First-principles data

Formula, System, Method, Remark, Result
underdense amorphous InGaZnO₄ of density 5.24 g/cm³, "Zn atom (bonded to 4 O; 2.96 Å from the defect) at an O vacancy (charge +2; the missing O was bonded to 1 In, 1 Ga and 1 Zn; nearest metals In at 2.2 Å, Zn at 2.7 Å, Ga at 2.8 Å, Zn at 3.0 Å and Zn at 3.2 Å)", DFT (r2SCAN), such values missed their lab check; a learned potential made the glass, ⁶⁷Zn quadrupolar coupling constant C_Q -17.7 MHz; electric field gradient asymmetry parameter 0.70
amorphous Ga-Zn oxide (Ga:Zn = 1:1), "Zn atom (bonded to 5 O; 3.76 Å from the defect) at interstitial H (charge -1; as H on metal; nearest metals Ga at 1.6 Å, Zn at 2.4 Å, Ga at 3.0 Å, Ga at 3.2 Å and Zn at 3.3 Å)", HSE06 on r²SCAN geometries, such values missed their lab check; a learned potential made the glass; usually not the lowest form at this charge, ⁶⁷Zn quadrupolar coupling constant C_Q 25.5 MHz
"amorphous multicomponent oxide with In, Ga and Zn cations in a mole ratio of 1:1:4", "Zn atom (bonded to 5 O; 3.73 Å from the defect) at an O vacancy holding one H (charge +1; as H on metal; the missing O was bonded to 4 Zn; nearest metals Zn at 1.9 Å, Zn at 2.1 Å, Zn at 2.4 Å, Zn at 2.8 Å and Zn at 2.9 Å)", DFT (r2SCAN), such values missed their lab check; a learned potential made the glass, ⁶⁷Zn quadrupolar coupling constant C_Q -14.0 MHz; electric field gradient asymmetry parameter 0.60
amorphous InZnO_x (In/Zn = 1/3), "Zn atom (bonded to 4 O at 1.96 to 2.04 Å), quenched sample no. 3, free of defects", DFT (r2SCAN), such values missed their lab check; a learned potential made the glass, ⁶⁷Zn quadrupolar coupling constant C_Q 16.6 MHz; electric field gradient asymmetry parameter 0.24
amorphous In-Ga-Zn oxide (In:Ga:Zn = 5:1:6), "Zn atom (bonded to 4 O; 2.61 Å from the defect) at an O vacancy holding one H (charge +1; as H on metal; the missing O was bonded to 2 In and 2 Zn; nearest metals Zn at 2.2 Å, In at 2.2 Å, Zn at 2.6 Å, Zn at 2.6 Å and In at 2.7 Å)", HSE06 on r²SCAN geometries, such values missed their lab check; a learned potential made the glass, ⁶⁷Zn quadrupolar coupling constant C_Q 17.0 MHz
amorphous In-Zn oxide (In:Zn = 1:1), "Zn atom (bonded to 5 O; to 4 O without the defect; 2.14 Å from the defect) at interstitial H (charge -1; as a hydroxyl; nearest metals Zn at 2.2 Å, Zn at 2.4 Å, In at 2.6 Å, In at 2.6 Å and In at 2.7 Å)", LAK on r²SCAN geometries, "such values missed their lab check; a learned potential made the glass; metals trap two of the electrons, and in HSE06 such forms are almost never as stable as charge +1; includes a lasting rearrangement of the glass", ⁶⁷Zn quadrupolar coupling constant C_Q 15.4 MHz